First-principles data

With PBEsol, we obtain for the (100) surface of AgIn5Sb [I4mm] (6.6 Å film) (remark: doubtful: the cells may differ in a second way, such as a distortion that only some of them made, so their differences needn't come from the stated change) a surface energy of 0.43 J m-2.
With r2SCAN, we obtain for a (11-20)-oriented rhombohedral Zr2AlC surface [R-3m] (8.2 Å film) a surface energy of 2.22 J m-2.
With PBEsol+D3, we obtain for a (100)-oriented orthorhombic CdZnSSe surface [Pmn21] (14.2 Å film) (remark: doubtful: it includes the strain energy of another functional's geometry) a surface energy of 0.61 J m-2.
With PBEsol, we obtain for a (001)-oriented monoclinic KNaRu2O6 surface [C2/c] (6.8 Å film) (remark: not the ground state) a surface energy of 0.38 J m-2.
Calculations on a (10-11)-oriented AlB2-type MgB2 surface (10.6 Å film) with PBEsol yield a surface energy of 2.01 J m-2.
Calculations on a (010)-oriented orthorhombic MnPt2Zn8 surface [Immm] (7.0 Å film) with PBEsol (remark: not the ground state) yield a surface energy of 1.07 J m-2.
Calculations on a (11-20)-oriented rhombohedral BaPdAg2 surface [R-3m] (4.6 Å film) with HSE06 (remark: doubtful: it includes the strain energy of another functional's geometry) yield a surface energy of 0.60 J m-2.
Calculations on a (001)-oriented NaCl-type NaH surface (7.2 Å film) with PET-OMAD-S (machine-learned potential) yield a surface energy of 0.22 J m-2.
Calculations on a (11-20)-oriented rhombohedral VB3 surface [R-3m] (7.3 Å film) with r²SCAN+D3(BJ) yield a surface energy of 3.79 J m-2.
With vdW-DF2, we obtain for a (110)-oriented monoclinic AuAg6Zn2 surface [C2/m] (11.4 Å film) (remark: doubtful: it includes the strain energy of another functional's geometry) a surface energy of 0.55 J m-2.
With r²SCAN+rVV10+SOC, we obtain for a (100)-oriented tetragonal LaGaAl3 surface [I4mm] (10.6 Å film) (remark: doubtful: it includes the strain energy of another functional's geometry) a surface energy of 1.13 J m-2.
Calculations on a (001)-oriented orthorhombic Cs2PdH2 surface [Pnnm] (16.3 Å film) with HSE06 yield a surface energy of 0.17 J m-2.